Simulation summary

Formula & Symmetry & Theory & Magnetic moment [Bohr magnetons per atom] \\
\hline
Pb₂InI₅ & I4/mcm, #140 & r2SCAN+rVV10 & 0.00 \\